{"compound": "the reaction RuCp(CO)* → Ru(Cp)* + CO* on Ru(0001)", "method": "rev-vdW-DF2", "remark": "this method missed its lab check", "reaction barrier measured from the adsorbed reactant [eV]": 0.25}
{"compound": "Cl-transfer step from adsorbed Al(CH3)3Cl to the Rh(111) surface, Al(CH3)3Cl* → Al(CH3)3* + Cl*", "method": "optB88-vdW//rev-vdW-DF2", "remark": "the same calculation in rev-vdW-DF2 missed its lab check; a pose with a barely broken bond is lower; an earlier saddle may be higher; the saddle is mainly another motion than the bond's breaking; further bonds break past the saddle", "reaction barrier measured from the adsorbed reactant [eV]": 0.39}